Calculated properties

| formula | theory | C-N bond length of the adsorbed species [Å] | N-Si bond length of the adsorbed species [Å] | longest Si–Br bond in the adsorbed species [Å] |
|---|---|---|---|---|
| SiBr3N(CH3)2 adsorbed on Si-terminated ZrSi2(021) (axes c < a < b) | rev-vdW-DF2 | 1.47 | 1.72 | 2.23 |